DFT results

Formula  Space group  Method  Volume [Å³ per atom]
La2C2P4ClF  Pm  r2SCAN  22.1